Calculated properties

* dried amorphous SiO2, with strained, exposed Si and 1.4 free OH per nm², reaction O-H* + SiH3(NiPr2) → O-SiH3* + HNiPr2 (first ligand exchange), calculated in a cell of 1.45 square nanometers: HSE06-D3(BJ)//r²SCAN+rVV10 (remark: one patch of a glass that a learned potential made) lowest unoccupied level of the slab (after the step, with any gaseous product gone, relative to vacuum) -1.96 eV
* Ge(111):H (1 H per top Ge), etch step (*Ge)3Ge(OH) + H2O(g) + NH3(g) → (*Ge)2Ge(OH)2 + *GeH + NH3(g) (H2O breaking the Ge-Ge back bond, with NH3 as the proton's relay), computational cell spanning 1.25 nm² in the surface plane: r²SCAN+rVV10 (remark: its k-points omit Γ, so the gap may be too wide) lowest unoccupied level of the slab (after the step, with any gaseous product gone, relative to vacuum) -3.31 eV